Calculated properties

aqueous-phase [Zn(C<sub>5</sub>H<sub>7</sub>O<sub>2</sub>)(H<sub>2</sub>O)<sub>4</sub>]+, octahedral, singlet, ligand bound by 2 carbonyl O; ligand, in any protonation state: acetylacetonate by B3LYP-D4/C-PCM with 12 explicit outer waters → mean bond length from Zn to the ligand's carbonyl O 2.076 Å, average zinc–water bond length 2.154 Å, number of hydrogen bonds donated to outer-sphere water molecules 8, H-bond count with outer waters (solute as acceptor) 5